First-principles data

α-quartz SiO2 (P3221), interstitial F / r2SCAN (remark: the spin is unsure; a lower state may be missing) / unpaired electrons (charge 0) 1 / unpaired electrons (charge -1) 0.0 / local moment on the F atom (charge 0, in its PAW sphere) 0.07 μB
amorphous In-Ga-Zn oxide (In:Ga:Zn = 2:1:2), O atom (bonded to 2 In and 1 Ga; to 2 In, 1 Ga and 1 Zn without the defect; 2.23 Å from the defect) at an O vacancy holding two H (charge 0; as two H on metals; the missing O was bonded to 2 In, 1 Ga and 1 Zn; nearest metals Zn at 1.9 Å, In at 2.2 Å, Ga at 2.3 Å, In at 2.6 Å and Zn at 3.1 Å) / r2SCAN (remark: not checked against measurements; a learned potential made the glass; includes a lasting rearrangement of the glass; with the core hole its sign may differ) / initial-state O 1s binding-energy shift (relative to its element's mean in the defect-free film) 0.03 eV / initial-state O 1s binding-energy shift (relative to the same atom without the defect) 0.34 eV
the reaction cyclo[C(CH2CH3)(SiCl2)CHCHCHCH]* → (EtCp)* + SiCl2* on Ni-terminated δ-Ni2Si(100) (axes b < a < c) / RPBE//rev-vdW-DF2 / activation barrier from the adsorbed reactant 0.98 eV
amorphous HfO2 with 6.7 OH per nm², reaction O-H* + HfCpCl3 → O-HfCl3* + CpH (HfCpCl3 = trichloro(cyclopentadienyl)hafnium) at a full inhibitor layer of (dimethylamino)trimethylsilane (bound by SiMe3(NMe2) + H* → SiC3H9* + C2H7N; 2.5 per nm²), less one molecule per cell,, 1.19 nm² cell, gas at 10 Pa / transition-state theory on HSE06-D3(BJ)//r2SCAN+rVV10 (remark: not checked against measurements; one patch of a glass that a learned potential made; with estimated vibrations) / log10 of the net rate per site in s⁻¹, ignoring competing reactions (150 °C) -1.5 / log10 of the net rate per site in s⁻¹, ignoring competing reactions (250 °C) 0.2 / log10 of the net rate per site in s⁻¹, ignoring competing reactions (350 °C) -0.2
glassy InGaZnO₄, Zn atom (bonded to 4 O and 1 H; to 4 O without the defect; 1.88 Å from the defect) at an O vacancy holding one H (charge -1; as H on metal; the missing O was bonded to 1 In, 1 Ga and 1 Zn; nearest metals Ga at 1.8 Å, Zn at 2.1 Å, In at 2.6 Å, Zn at 2.7 Å and Zn at 3.3 Å) / r2SCAN (remark: such values missed their lab check; a learned potential made the glass; it may ionize in a larger cell; metals trap two of the electrons, and in HSE06 such forms are almost never as stable as charge +1; includes a lasting rearrangement of the glass) / quadrupole coupling C_Q of ⁶⁷Zn 31.1 MHz / field-gradient asymmetry η 0.39
bare cubic TaN(100), distorted, C atom (in C4F6; bonded to F and 2 C; one of 2 alike) of reacted octafluorocyclobutane (split into C4F6 (on Ta) and 2 × F (on Ta)), coverage 0.65 per nm² / PBEsol ΔSCF on r2SCAN+rVV10 geometries (remark: its lab check passed, but had no case like this; the thin slab distorts; the surface is metastable, as it has a lower form; the slab is probably too thin, so it may be 0.4 eV off; other products may be lower) / core-level C 1s binding energy (from the Fermi level, calibrated to one measured line) 287.78 eV
reaction Mo(CH3NCH2)(N(CH3)2)3* → Mo(N(CH3)2)3* + CH3NCH2* on Mo/N-terminated β-Mo2N(001) / harmonic transition-state theory on RPBE//rev-vdW-DF2 / log10 of the forward rate constant in s⁻¹ (200 °C) 8.6 / log10 of the forward rate constant in s⁻¹ (300 °C) 9.3 / log10 of the forward rate constant in s⁻¹ (400 °C) 9.9 / log10 of the backward rate constant in s⁻¹ (300 °C, per site at unit coverages) -8.4
one N2 molecule on free-standing graphene with a divacancy whose 4 rim atoms are replaced by O / transition-state theory on HSE06-D3(BJ) on r2SCAN+rVV10 geometries (remark: not checked against measurements; rough, by a factor of ten or more; no tunnelling) / log10 of the rate of crossing the barrier through the sheet in s⁻¹ (per opening, from the gas at 1 bar, 25 °C) -78.5 / log10 of the rate of crossing the barrier through the sheet in s⁻¹ (per opening, from the gas at 1 bar, 400 °C) -32.3
amorphous SiO2 with one OH group to six Si (modelled as Si36O75H6), one N2 molecule, at one cell's bottleneck, centred 2.33 Å from the nearest atom of the undisturbed glass, closest contact N to O 2.66 Å / transition-state theory on r2SCAN+rVV10 (remark: not checked against measurements; the glass is a bond-switching model; uncertain by an order of magnitude or more; a real film may be far more permeable) / log10 of the permeability in mol/(m s Pa) (that cell's, dilute gas, 25 °C) -20.8 / log10 of the permeability in mol/(m s Pa) (that cell's, dilute gas, 200 °C) -18.6 / log10 of the permeability in mol/(m s Pa) (that cell's, dilute gas, 400 °C) -17.4
wurtzite AlN with Mg on 8.33% of the cation sites and O on 8.33% of the anion sites, fully relaxed, single Al₄₄Mg₄N₄₄O₄ SQS / LDA / static permittivity perpendicular to c (at fixed strain) 7.95 / static permittivity along c (at fixed strain) 9.63
bare TiSi₂ (C54) (001), reaction MoO2Cl2 → MoO2Cl* + Cl* at a full inhibitor layer of ethanol (bound by EtOH → C2H5O* + H*; 5.1 per nm²), 1.57 nm² surface unit cell, gas-phase pressure of 10 Pa / transition-state theory on r2SCAN+rVV10 (remark: not checked against measurements; from a constrained structure, not a true saddle; the product can fall back, so it assumes a further step that takes 1 s; the slab has a lower form; the top may be a constrained point on the way into the layer; with estimated vibrations) / log10 of the net rate per site in s⁻¹, ignoring competing reactions (250 °C) 0.5 / log10 of the net rate per site in s⁻¹, ignoring competing reactions (400 °C) -2.1 / log10 of the net rate per site in s⁻¹, ignoring competing reactions (550 °C) -4.3
Si(001)-2×1 surface with a single subsurface Ge atom beneath the reactive site, otherwise clean, reaction BH2* → BH* + H* (decomposition of an adsorbed fragment; the group's H moves to a surface Si atom that is three or more bonds from its site, and its B atom bonds to a surface Si atom that is two bonds from its site) at the two atoms of one dimer (Si-BH2 and Si-H), A = 2.36 nm² per surface cell / r2SCAN+rVV10 (remark: a structure isn't fully relaxed; the surface rearranged as it relaxed) / H-Si distance at the transition state (a bond that the reaction forms) 1.68 Å / B-Si distance at the transition state (a bond that the reaction forms) 3.62 Å / B-H distance at the transition state (a bond that the reaction breaks) 1.90 Å / lower bound on the transition state's imaginary frequency 790 cm-1
(0001) surface of β-Si₃N₄ terminated by F (6.0 nm⁻²) and NH (6.0 nm⁻²), etch step (*N)2(*NH)SiF + HF(g) + HF(g) → (*N)2SiF2···*NH2 + HF(g) (HF adding across the Si-N back bond (to *NH), with a second HF as the proton's relay), simulation cell of 1.50 nm² / r2SCAN+rVV10 / length of the new Si-F bond in the product 1.66 Å / length of the new N-H bond in the product 1.02 Å
water-solvated Ge(OH)₂F-OSiH₃, bond at the dash intact, prior to any attack / B3LYP-D4/C-PCM / Ge-O distance (bond to the leaving group) 1.743 Å
otherwise H-covered Si(001)-2×1, band of the symmetric stretch of H bonded to B and Si (mixed with the antisymmetric stretch of H bonded to B and Si; one mode per cell) at the reacting site after the step B2H6(g) → BH3* + BH3(g) (at the two atoms of one dimer (bare Si and bare Si)), 2.4 nm² cell / PBEsol (remark: not checked against measurements; the product may have lower forms; rough, from few k-points) / infrared intensity (per cell, summed over both in-plane directions) 150 km/mol
HfO₂ on SiO₂ (both amorphous), O atom (bonded to 1 Si at 1.64 Å and 2 Hf at 2.12 to 2.31 Å; 2.6 Å from the defect's centre; 0.2 Å into the amorphous SiO2 from the interface) at interstitial H (charge -1; 0.5 Å into the amorphous SiO2 from the interface) in a stack / PBEsol ΔSCF on HSE06 geometries (remark: atoms' shifts narrowly missed their lab check; one small model of the interface; includes a wider rearrangement of the stack) / core-level O 1s binding-energy shift (relative to the same atom without the defect) 0.54 eV / initial-state part of the O 1s shift (relative to the same atom without the defect) 0.61 eV / final-state (screening) part of the O 1s shift (relative to the same atom without the defect) -0.07 eV